Simulation summary

We ran r2SCAN on scandium oxide (Sc2O3) (space group R-3c) and found that its mean Bader charge (Sc) is 2.09 e and its mean Bader charge (O) is -1.40 e.
When Mg30CrTiO32 (space group P4/mmm) is calculated with r2SCAN+U, the mean Bader charge (Mg) is 1.74 e, the mean Bader charge (Cr) is 1.41 e, the mean Bader charge (Ti) is 1.51 e and the mean Bader charge (O) is -1.73 e.
We ran r2SCAN on TaNb12Pt3 (space group Pmmm) and found that its mean Bader charge (Ta) is -0.49 e, its mean Bader charge (Nb) is 0.57 e and its mean Bader charge (Pt) is -2.12 e.
We ran r2SCAN on HfPdPtGa (space group F-43m) and found that its mean Bader charge (Hf) is 1.86 e, its mean Bader charge (Pd) is -0.77 e, its mean Bader charge (Pt) is -1.47 e and its mean Bader charge (Ga) is 0.38 e.
We ran r2SCAN+U on SrZnNpO5 (space group C2/c) and found that its mean Bader charge (Sr) is 1.67 e, its mean Bader charge (Zn) is 1.34 e, its mean Bader charge (Np) is 2.84 e and its mean Bader charge (O) is -1.17 e.
We ran r2SCAN on Hf2RuGa2 (space group P4/mbm) and found that its mean Bader charge (Hf) is 1.52 e, its mean Bader charge (Ru) is -1.06 e and its mean Bader charge (Ga) is -1.00 e.
When LaMg4Ir (space group Pmma) is calculated with r2SCAN, the mean Bader charge (La) is 1.09 e, the mean Bader charge (Mg) is 0.88 e and the mean Bader charge (Ir) is -4.61 e.
When LaEu2SnN (space group P4/mmm) is calculated with r2SCAN+rVV10, the mean Bader charge (La) is 1.42 e, the mean Bader charge (Eu) is 1.24 e, the mean Bader charge (Sn) is -2.07 e and the mean Bader charge (N) is -1.84 e.